Calculated properties

Compound & Symmetry & Case & Theory & Result \\
\hline
hexagonal ZrPd2Zn & P63/mmc & no spin & DFT-r2SCAN & density 9.04 g cm⁻³; atomisation energy per atom 4.51 eV per atom; electronic density of states at the Fermi level N(EF) 0.494 per eV per atom \\
monoclinic BiFeO3 & Cc & - & DFT-r2SCAN & ΔHf -1.48 eV per atom \\